Simulation summary

Crystal  Symmetry  System  Method  Remark  Result
Zr2Cd  I4/mmm  at the r2SCAN equilibrium geometry  HSE06 + Boltzmann transport with a constant mean free path  the same calculation in r2SCAN missed its lab check; a component's sign depends on the scattering that is assumed  ordinary RH at 295 K (H ∥ a, low-field limit, negative if electron-like) 6.88 ×10⁻¹⁰ m³/C; initial slope dρ_H/dB of the ordinary Hall resistivity at 295 K for B ∥ c (negative if electron-like) -3.11 ×10⁻¹⁰ m³/C; ordinary ⟨RH⟩ (295 K, B → 0, orientation average) 3.55 ×10⁻¹⁰ m³/C
BaPd2Sb2  P4/nmm  at the r2SCAN equilibrium geometry  HSE06 + Boltzmann transport with a constant mean free path  the same calculation in r2SCAN missed its lab check; so anisotropic that a polycrystal's value can lie far from the mean  ordinary RH at 295 K (H ∥ a, low-field limit, negative if electron-like) 0.181 ×10⁻¹⁰ m³/C; initial slope dρ_H/dB of the ordinary Hall resistivity at 295 K for B ∥ c (negative if electron-like) -1.39 ×10⁻¹⁰ m³/C; ordinary ⟨RH⟩ (295 K, B → 0, orientation average) -0.342 ×10⁻¹⁰ m³/C
Ca3Ni4Ga4  I-43m  at the r2SCAN equilibrium geometry  r²SCAN + Boltzmann transport with a constant relaxation time  this method missed its lab check on Hall coefficients for a constant mean free path  ordinary Hall coefficient R0 in the weak-field limit at 295 K (negative for electron-like carriers) -2.87 ×10⁻¹⁰ m³/C
BaAu2  P6/mmm  r2SCAN structure  LAK + Boltzmann transport with a constant mean free path  the same calculation in r2SCAN missed its lab check  ordinary RH at 295 K (H ∥ a, low-field limit, negative if electron-like) -9.47 ×10⁻¹⁰ m³/C; initial slope dρ_H/dB of the ordinary Hall resistivity at 295 K for B ∥ c (negative if electron-like) -4.55 ×10⁻¹⁰ m³/C; ordinary ⟨RH⟩ (295 K, B → 0, orientation average) -7.83 ×10⁻¹⁰ m³/C
Y2ReC2  Pnma  DFT-r2SCAN optimised structure, b0 < a0 < c0  r²SCAN + Boltzmann transport with a constant relaxation time  this method missed its lab check on Hall coefficients for a constant mean free path; the mean Hall coefficient's sign depends on the scattering that is assumed  ordinary RH at 295 K (H ∥ a, low-field limit, negative if electron-like) -9.02 ×10⁻¹⁰ m³/C; initial slope dρ_H/dB of the ordinary Hall resistivity for B ∥ b at 295 K (negative if electron-like) 11.3 ×10⁻¹⁰ m³/C; initial slope dρ_H/dB of the ordinary Hall resistivity at 295 K for B ∥ c (negative if electron-like) -9.57 ×10⁻¹⁰ m³/C; ordinary ⟨RH⟩ (295 K, B → 0, orientation average) -2.43 ×10⁻¹⁰ m³/C
B20 AuBe  -  at the r2SCAN equilibrium geometry  PBEsol + Boltzmann transport with a constant relaxation time  the same calculation in r2SCAN missed its lab check on Hall coefficients for a constant mean free path; the mean Hall coefficient's sign depends on the scattering that is assumed  ordinary Hall coefficient R0 in the weak-field limit at 295 K (negative for electron-like carriers) 0.051 ×10⁻¹⁰ m³/C
Cu3Au-type TiIr3  -  -  PBEsol + Boltzmann transport with electron-phonon scattering  the same calculation in r2SCAN missed its lab check on Hall coefficients for a constant mean free path  ordinary Hall coefficient R0 in the weak-field limit at 295 K (negative for electron-like carriers) 2.98 ×10⁻¹⁰ m³/C; lattice-scattering-limited Hall mobility at 295 K 26 cm² V⁻¹ s⁻¹
Hf4Al3  P6/mmm  r2SCAN structure  r²SCAN+SOC + Boltzmann transport with a constant relaxation time  the same calculation in r2SCAN missed its lab check on Hall coefficients for a constant mean free path; the mean Hall coefficient's sign depends on the scattering that is assumed; so anisotropic that a polycrystal's value can lie far from the mean  ordinary RH at 295 K (H ∥ a, low-field limit, negative if electron-like) 4.12 ×10⁻¹⁰ m³/C; initial slope dρ_H/dB of the ordinary Hall resistivity at 295 K for B ∥ c (negative if electron-like) -7.89 ×10⁻¹⁰ m³/C; ordinary ⟨RH⟩ (295 K, B → 0, orientation average) 0.118 ×10⁻¹⁰ m³/C
NiAsSe  P213  at the r2SCAN equilibrium geometry  r²SCAN+SOC + Boltzmann transport with a constant relaxation time  the same calculation in r2SCAN missed its lab check on Hall coefficients for a constant mean free path; the mean Hall coefficient's sign depends on the scattering that is assumed  ordinary Hall coefficient R0 in the weak-field limit at 295 K (negative for electron-like carriers) -2.33 ×10⁻¹⁰ m³/C
Ni3Si  Pm-3m  -  RPBE + Boltzmann transport with electron-phonon scattering  the same calculation in r2SCAN missed its lab check on Hall coefficients for a constant mean free path  ordinary Hall coefficient R0 in the weak-field limit at 295 K (negative for electron-like carriers) -13.8 ×10⁻¹⁰ m³/C; lattice-scattering-limited Hall mobility at 295 K 32 cm² V⁻¹ s⁻¹
Heusler ScCu2In  Fm-3m  r2SCAN structure  r²SCAN + Boltzmann transport with a constant mean free path  this method missed its lab check; the mean Hall coefficient's sign depends on the scattering that is assumed; the bands' parts of the mean Hall coefficient nearly cancel, so unequal scattering could change even its sign  ordinary Hall coefficient R0 in the weak-field limit at 295 K (negative for electron-like carriers) 1.63 ×10⁻¹⁰ m³/C
CaGaGe  P63/mmc  at the r2SCAN equilibrium geometry  PBEsol + Boltzmann transport with a constant relaxation time  the same calculation in r2SCAN missed its lab check on Hall coefficients for a constant mean free path; the mean Hall coefficient's sign depends on the scattering that is assumed; so anisotropic that a polycrystal's value can lie far from the mean  ordinary RH at 295 K (H ∥ a, low-field limit, negative if electron-like) 0.687 ×10⁻¹⁰ m³/C; initial slope dρ_H/dB of the ordinary Hall resistivity at 295 K for B ∥ c (negative if electron-like) 1.32 ×10⁻¹⁰ m³/C; ordinary ⟨RH⟩ (295 K, B → 0, orientation average) 0.897 ×10⁻¹⁰ m³/C
Li2PdGa  F-43m  at the r2SCAN equilibrium geometry  PBEsol + Boltzmann transport with a constant relaxation time  the same calculation in r2SCAN missed its lab check on Hall coefficients for a constant mean free path; the mean Hall coefficient's sign depends on the scattering that is assumed  ordinary Hall coefficient R0 in the weak-field limit at 295 K (negative for electron-like carriers) 0.550 ×10⁻¹⁰ m³/C
V2Al5Ge5  Cmcm  r2SCAN structure, axes a < c < b  r²SCAN+SOC + Boltzmann transport with a constant relaxation time  the same calculation in r2SCAN missed its lab check on Hall coefficients for a constant mean free path; the mean Hall coefficient's sign depends on the scattering that is assumed  ordinary RH at 295 K (H ∥ a, low-field limit, negative if electron-like) 0.665 ×10⁻¹⁰ m³/C; initial slope dρ_H/dB of the ordinary Hall resistivity for B ∥ b at 295 K (negative if electron-like) 0.350 ×10⁻¹⁰ m³/C; initial slope dρ_H/dB of the ordinary Hall resistivity at 295 K for B ∥ c (negative if electron-like) 6.85 ×10⁻¹⁰ m³/C; ordinary ⟨RH⟩ (295 K, B → 0, orientation average) 2.62 ×10⁻¹⁰ m³/C
rock-salt LuBi  Fm-3m  r2SCAN structure  LAK + Boltzmann transport with a constant relaxation time  the same calculation in r2SCAN missed its lab check on Hall coefficients for a constant mean free path; without dispersion, so weakly bound layers or chains may lie too far apart; the mean Hall coefficient's sign depends on the scattering that is assumed  ordinary Hall coefficient R0 in the weak-field limit at 295 K (negative for electron-like carriers) 16.7 ×10⁻¹⁰ m³/C
ZrNiSb  Pnma  r2SCAN structure, axes b < a < c  PBEsol + Boltzmann transport with a constant mean free path  the same calculation in r2SCAN missed its lab check  ordinary RH at 295 K (H ∥ a, low-field limit, negative if electron-like) 5.45 ×10⁻¹⁰ m³/C; initial slope dρ_H/dB of the ordinary Hall resistivity for B ∥ b at 295 K (negative if electron-like) 3.55 ×10⁻¹⁰ m³/C; initial slope dρ_H/dB of the ordinary Hall resistivity at 295 K for B ∥ c (negative if electron-like) 2.13 ×10⁻¹⁰ m³/C; ordinary ⟨RH⟩ (295 K, B → 0, orientation average) 3.71 ×10⁻¹⁰ m³/C
hafnium lead carbide MAX phase  -  at the r2SCAN equilibrium geometry  r²SCAN+SOC + Boltzmann transport with a constant relaxation time  the same calculation in r2SCAN missed its lab check on Hall coefficients for a constant mean free path; so anisotropic that a polycrystal's value can lie far from the mean  ordinary RH at 295 K (H ∥ a, low-field limit, negative if electron-like) -8.49 ×10⁻¹⁰ m³/C; initial slope dρ_H/dB of the ordinary Hall resistivity at 295 K for B ∥ c (negative if electron-like) -0.930 ×10⁻¹⁰ m³/C; ordinary ⟨RH⟩ (295 K, B → 0, orientation average) -5.97 ×10⁻¹⁰ m³/C
Zr9Ni11  I4/m  at the r2SCAN equilibrium geometry  HSE06 + Boltzmann transport with a constant relaxation time  the same calculation in r2SCAN missed its lab check on Hall coefficients for a constant mean free path  ordinary RH at 295 K (H ∥ a, low-field limit, negative if electron-like) 4.52 ×10⁻¹⁰ m³/C; initial slope dρ_H/dB of the ordinary Hall resistivity at 295 K for B ∥ c (negative if electron-like) 8.16 ×10⁻¹⁰ m³/C; ordinary ⟨RH⟩ (295 K, B → 0, orientation average) 5.73 ×10⁻¹⁰ m³/C
AuCd3  P63cm  r2SCAN structure  PBEsol + Boltzmann transport with a constant relaxation time  the same calculation in r2SCAN missed its lab check on Hall coefficients for a constant mean free path  ordinary RH at 295 K (H ∥ a, low-field limit, negative if electron-like) 2.01 ×10⁻¹⁰ m³/C; initial slope dρ_H/dB of the ordinary Hall resistivity at 295 K for B ∥ c (negative if electron-like) -0.183 ×10⁻¹⁰ m³/C; ordinary ⟨RH⟩ (295 K, B → 0, orientation average) 1.28 ×10⁻¹⁰ m³/C
LiNi2P2  I4/mmm  at the r2SCAN equilibrium geometry  r²SCAN + Boltzmann transport with a constant relaxation time  this method missed its lab check on Hall coefficients for a constant mean free path; a component's sign depends on the scattering that is assumed  ordinary RH at 295 K (H ∥ a, low-field limit, negative if electron-like) -1.50 ×10⁻¹⁰ m³/C; initial slope dρ_H/dB of the ordinary Hall resistivity at 295 K for B ∥ c (negative if electron-like) -0.107 ×10⁻¹⁰ m³/C; ordinary ⟨RH⟩ (295 K, B → 0, orientation average) -1.04 ×10⁻¹⁰ m³/C
PdBi  Cmc21  r2SCAN structure, axes b < a < c  PBEsol + Boltzmann transport with a constant mean free path  the same calculation in r2SCAN missed its lab check  ordinary RH at 295 K (H ∥ a, low-field limit, negative if electron-like) -0.062 ×10⁻¹⁰ m³/C; initial slope dρ_H/dB of the ordinary Hall resistivity for B ∥ b at 295 K (negative if electron-like) 1.51 ×10⁻¹⁰ m³/C; initial slope dρ_H/dB of the ordinary Hall resistivity at 295 K for B ∥ c (negative if electron-like) 1.29 ×10⁻¹⁰ m³/C; ordinary ⟨RH⟩ (295 K, B → 0, orientation average) 0.915 ×10⁻¹⁰ m³/C
Ta3S2  Aem2  at the r2SCAN equilibrium geometry, lattice constants ordered c < a < b  r²SCAN+SOC + Boltzmann transport with a constant mean free path  the same calculation in r2SCAN missed its lab check; its Fermi surface is small, so slight doping could change this greatly; so anisotropic that a polycrystal's value can lie far from the mean  ordinary RH at 295 K (H ∥ a, low-field limit, negative if electron-like) 199 ×10⁻¹⁰ m³/C; initial slope dρ_H/dB of the ordinary Hall resistivity for B ∥ b at 295 K (negative if electron-like) 62.1 ×10⁻¹⁰ m³/C; initial slope dρ_H/dB of the ordinary Hall resistivity at 295 K for B ∥ c (negative if electron-like) -153 ×10⁻¹⁰ m³/C; ordinary ⟨RH⟩ (295 K, B → 0, orientation average) 35.8 ×10⁻¹⁰ m³/C
YAuAl  Pnma  DFT-r2SCAN optimised structure, b0 < a0 < c0  HSE06 + Boltzmann transport with a constant relaxation time  the same calculation in r2SCAN missed its lab check on Hall coefficients for a constant mean free path; a component's sign depends on the scattering that is assumed; so anisotropic that a polycrystal's value can lie far from the mean  ordinary RH at 295 K (H ∥ a, low-field limit, negative if electron-like) 7.13 ×10⁻¹⁰ m³/C; initial slope dρ_H/dB of the ordinary Hall resistivity for B ∥ b at 295 K (negative if electron-like) 0.194 ×10⁻¹⁰ m³/C; initial slope dρ_H/dB of the ordinary Hall resistivity at 295 K for B ∥ c (negative if electron-like) 2.96 ×10⁻¹⁰ m³/C; ordinary ⟨RH⟩ (295 K, B → 0, orientation average) 3.43 ×10⁻¹⁰ m³/C
HfMoGe  Pnma  DFT-r2SCAN optimised structure, b0 < a0 < c0  r²SCAN + Boltzmann transport with a constant mean free path  this method missed its lab check; a component's sign depends on the scattering that is assumed; the bands' parts of the mean Hall coefficient nearly cancel, so unequal scattering could change even its sign  ordinary RH at 295 K (H ∥ a, low-field limit, negative if electron-like) 0.365 ×10⁻¹⁰ m³/C; initial slope dρ_H/dB of the ordinary Hall resistivity for B ∥ b at 295 K (negative if electron-like) -3.99 ×10⁻¹⁰ m³/C; initial slope dρ_H/dB of the ordinary Hall resistivity at 295 K for B ∥ c (negative if electron-like) -1.18 ×10⁻¹⁰ m³/C; ordinary ⟨RH⟩ (295 K, B → 0, orientation average) -1.60 ×10⁻¹⁰ m³/C
rock salt lutetium monosulfide  Fm-3m  at the r2SCAN equilibrium geometry  LAK + Boltzmann transport with a constant mean free path  the same calculation in r2SCAN missed its lab check  ordinary Hall coefficient R0 in the weak-field limit at 295 K (negative for electron-like carriers) -1.91 ×10⁻¹⁰ m³/C
Y2RhSi3  P63/mmc  at the r2SCAN equilibrium geometry  HSE06 + Boltzmann transport with a constant mean free path  the same calculation in r2SCAN missed its lab check  ordinary RH at 295 K (H ∥ a, low-field limit, negative if electron-like) 1.98 ×10⁻¹⁰ m³/C; initial slope dρ_H/dB of the ordinary Hall resistivity at 295 K for B ∥ c (negative if electron-like) 22.0 ×10⁻¹⁰ m³/C; ordinary ⟨RH⟩ (295 K, B → 0, orientation average) 8.65 ×10⁻¹⁰ m³/C
Ta2Se3  P21/m  r2SCAN structure, axes b < a < c  r²SCAN+SOC + Boltzmann transport with a constant relaxation time  the same calculation in r2SCAN missed its lab check on Hall coefficients for a constant mean free path; a component's sign depends on the scattering that is assumed; so anisotropic that a polycrystal's value can lie far from the mean  ordinary ⟨RH⟩ (295 K, B → 0, orientation average) 3.29 ×10⁻¹⁰ m³/C
Zr5AgIn3  P63/mcm  at the r2SCAN equilibrium geometry  PBEsol + Boltzmann transport with a constant mean free path  the same calculation in r2SCAN missed its lab check; a component's sign depends on the scattering that is assumed; so anisotropic that a polycrystal's value can lie far from the mean  ordinary RH at 295 K (H ∥ a, low-field limit, negative if electron-like) 0.573 ×10⁻¹⁰ m³/C; initial slope dρ_H/dB of the ordinary Hall resistivity at 295 K for B ∥ c (negative if electron-like) 4.34 ×10⁻¹⁰ m³/C; ordinary ⟨RH⟩ (295 K, B → 0, orientation average) 1.83 ×10⁻¹⁰ m³/C
Li2PtSb  F-43m  r2SCAN structure  HSE06 + Boltzmann transport with a constant relaxation time  the same calculation in r2SCAN missed its lab check on Hall coefficients for a constant mean free path  ordinary Hall coefficient R0 in the weak-field limit at 295 K (negative for electron-like carriers) 2.27 ×10⁻¹⁰ m³/C
rock salt yttrium monoarsenide  -  -  r²SCAN + Boltzmann transport with electron-phonon scattering  this method missed its lab check on Hall coefficients for a constant mean free path; the functionals disagree on the Hall coefficient's sign  ordinary Hall coefficient R0 in the weak-field limit at 295 K (negative for electron-like carriers) -12.7 ×10⁻¹⁰ m³/C; lattice-scattering-limited Hall mobility at 295 K 33 cm² V⁻¹ s⁻¹
Hf3Si2  P4/mbm  at the r2SCAN equilibrium geometry  r²SCAN + Boltzmann transport with a constant mean free path  this method missed its lab check; a component's sign depends on the scattering that is assumed  ordinary RH at 295 K (H ∥ a, low-field limit, negative if electron-like) 1.06 ×10⁻¹⁰ m³/C; initial slope dρ_H/dB of the ordinary Hall resistivity at 295 K for B ∥ c (negative if electron-like) 2.07 ×10⁻¹⁰ m³/C; ordinary ⟨RH⟩ (295 K, B → 0, orientation average) 1.39 ×10⁻¹⁰ m³/C
La3Ru8B6  Fmmm  r2SCAN-optimized geometry with lattice parameters a < b < c  PBEsol + Boltzmann transport with a constant mean free path  the same calculation in r2SCAN missed its lab check; a component's sign depends on the scattering that is assumed  ordinary RH at 295 K (H ∥ a, low-field limit, negative if electron-like) 0.066 ×10⁻¹⁰ m³/C; initial slope dρ_H/dB of the ordinary Hall resistivity for B ∥ b at 295 K (negative if electron-like) 3.09 ×10⁻¹⁰ m³/C; initial slope dρ_H/dB of the ordinary Hall resistivity at 295 K for B ∥ c (negative if electron-like) -0.764 ×10⁻¹⁰ m³/C; ordinary ⟨RH⟩ (295 K, B → 0, orientation average) 0.798 ×10⁻¹⁰ m³/C